Crystal  Symmetry  Functional  Result
Fe3O4  Imma  r²SCAN+U  hole mass (along c) 1.5 m_e; hole mass (along b) 4.3 m_e; hole mass (along a) 7.6 m_e
Rb2KInBr4  P2/m  r²SCAN+rVV10  hole mass (along c) 2.9 m_e; hole mass (along b) 4.2 m_e; hole mass (normal to the bc plane) 7.8 m_e
NaInI₄  P2₁/c  r²SCAN+rVV10  hole mass (along b) 1.0 m_e; hole mass (along c) 6.5 m_e; hole mass (normal to the bc plane) 8.0 m_e
C18H16BrNO2  P-1  r²SCAN+rVV10  hole mass (along a) 8.1 m_e